Simulation summary

r2SCAN meta-GGA run on non-crystalline InGaZnO4 formed by cooling at 3 kelvin per picosecond, Zn atom (bonded to 5 O; 2.30 Å from the defect) at interstitial H (charge -1; as a hydroxyl; nearest metals Zn at 2.3 Å, Ga at 2.3 Å, In at 2.5 Å, Ga at 2.8 Å and In at 2.8 Å) (remark: such values missed their lab check; a learned potential made the glass; it may ionize in a larger cell; metals trap two of the electrons, and in HSE06 such forms are almost never as stable as charge +1) finished: quadrupole coupling C_Q of ⁶⁷Zn = -25.9 MHz, field-gradient asymmetry η = 0.48